Q: What does HSEsol give for Rb3CoH6 (Fm-3m) (at 3 GPa)?
A: The calculated E_gap is 4.54 eV.

Task: estimate the r2SCAN result for Sc₄Mn₄PbSi₃ (I4mm) (magnetic moments reversed on every other (101) plane).
Answer: total magnetic moment per atom 0.00 μ_B/atom